DFT results

BaSm₂CoO₅ in Imm2, No. 44 (temperature: 300) was studied in r2SCAN+U, where its share of the heat-carrying phonons' scattering that is by four-phonon collisions at 300 K by the Boltzmann equation in r2SCAN+U equals 17.3 %, its free path beyond which half of the heat is carried at 300 K by the Boltzmann equation in r2SCAN+U equals 3.8 nm and its rise in the lattice thermal conductivity in r2SCAN+U at 300 K with one isotope of each element equals 0.32 %.

ilmenite-type CuVO₃ in R3̄, No. 148 was studied in r2SCAN+rVV10, where its volume equals 9.8 Å³ per atom.

Al₂SiTe in P3̄m1, No. 164 was studied in r2SCAN+rVV10, where its density equals 3.35 g/cm³, its energy above competing phases equals 59 meV/atom and its cohesive energy equals 3.86 eV/atom.

Within linear response in r2SCAN, Mg₂TiN₂ in P3̄m1, No. 164 is found to have an electron-phonon coupling λ of 0.36.

Within r2SCAN+U, SrMnO2Br in Cmcm is found to have a volume of 19.6 Å³ per atom.

Within DD-RSH-CAM with spin-orbit coupling, In₂SeS₂ in I4₁md, No. 109 is found to have a calculated band gap of 3.38 eV.

CuGaAl₄Se₈ in P4̄2m, No. 111 was studied in r2SCAN meta-GGA, where its volume equals 23.8 Å³ per atom.

Ho₂Zn in I4/mmm, No. 139 was studied in isotropic Eliashberg theory in r2SCAN, where its superconducting temperature by isotropic Eliashberg theory in r2SCAN, with any correction for spin-orbit coupling equals 5.5 K.